* TiN(100) with one Ti at 4.2 Å depth replaced by Ni: RPBE on rescaled rev-vdW-DF2 geometries (remark: the same calculation in rev-vdW-DF2 missed its lab check on pure metals) substitutional incorporation energy of Ni from its ferromagnetic elemental solid, with the displaced Ti placed in solid Ti 4.17 eV
* rhodium incorporated at one Si lattice site 4.5 Å beneath the IrSi(011) surface (Si-terminated), axis convention b < a < c: BEEF-vdW on rescaled rev-vdW-DF2 geometries (remark: the same calculation in rev-vdW-DF2 missed its lab check on pure metals; a whole plane shifted sideways, so it may depend on the slab's size) substitution energy E_sub (Rh on the Si site, elemental solid reference states) 3.02 eV
* Si-terminated (021) surface of C49-TiSi2 containing one Ag-on-Ti point defect at a depth of 4.2 Å, lattice parameters a < c < b: rev-vdW-DF2 (remark: this method missed its lab check on pure metals; the real surface would probably be partly covered by its own adatoms) substitution energy E_sub (Ag on the Ti site, elemental solid reference states) 4.30 eV, E_seg (vs. equivalent site 4.5 Å deep, negative when this site is preferred) 0.18 eV
* Mo(111) with one top-layer Mo atom replaced by S: rev-vdW-DF2 (remark: this method missed its lab check on pure metals) substitution energy of S for Mo (S referenced to gas-phase H2S minus H2, Mo to solid Mo) -2.33 eV, E_seg (vs. equivalent site 5.2 Å deep, negative when this site is preferred) -3.58 eV
* Rh in place of one Ti atom 4.5 Å below the Ti(0001) surface: rev-vdW-DF2 (remark: this method missed its lab check on pure metals; magnetic, but relaxed without spin) substitution energy E_sub (Rh on the Ti site, elemental solid reference states) -1.09 eV
* Mg in place of one Rh atom in the top plane of the stepped Rh(211) surface: BEEF-vdW on rescaled rev-vdW-DF2 geometries (remark: the same calculation in rev-vdW-DF2 missed its lab check on pure metals) substitution energy E_sub (Mg on the Rh site, elemental solid reference states) -1.64 eV, E_seg (vs. equivalent site 4.5 Å deep, negative when this site is preferred) -0.96 eV
* Sc-terminated ScSi(010) with one Si atom 0.4 Å below the surface replaced by Zr, lattice parameters c < a < b: BEEF-vdW on rescaled rev-vdW-DF2 geometries (remark: the same calculation in rev-vdW-DF2 missed its lab check on pure metals; not fully relaxed) substitution energy E_sub (Zr on the Si site, elemental solid reference states) 2.97 eV
* one nickel atom incorporated on the silicon sublattice of CoSi2 at 1.9 Å below the Co/Si-terminated (110) face, Ni does not stay on-site when relaxed: RPBE on rescaled rev-vdW-DF2 geometries (remark: the same calculation in rev-vdW-DF2 missed its lab check on pure metals) substitutional incorporation energy of Ni from its ferromagnetic elemental solid, with the displaced Si placed in solid Si 0.67 eV, E_seg (vs. equivalent site 3.8 Å deep, negative when this site is preferred) -0.23 eV
* Re at an Ta site in a-Ta50Si20N30, mean of the per-site values: DFT-r2SCAN (remark: not checked against measurements; a learned potential made the glass) formation energy of the substitutional atom, bulk Re and Ta references 1.31 eV
* Nb in place of one Ru atom in the top plane of the Ru(10-10) surface: RPBE on rescaled rev-vdW-DF2 geometries (remark: the same calculation in rev-vdW-DF2 missed its lab check on pure metals) substitution energy E_sub (Nb on the Ru site, elemental solid reference states) -0.99 eV, E_seg (vs. equivalent site 4.6 Å deep, negative when this site is preferred) -0.40 eV
* Ni/Si-terminated NiSi(010) with one Ni atom 5.0 Å below the surface replaced by Ge, axis convention b < a < c: BEEF-vdW on rescaled rev-vdW-DF2 geometries (remark: the same calculation in rev-vdW-DF2 missed its lab check on pure metals) Ge_Ni defect formation energy (μ_Ge from solid Ge, μ_Ni from ferromagnetic bulk Ni) 3.10 eV
* Ag at an W site in a-Ni55W45, mean of the per-site values: DFT-r2SCAN (remark: not checked against measurements; a learned potential made the glass; only 1 site gave a value) formation energy of the substitutional atom, bulk Ag and W references 1.53 eV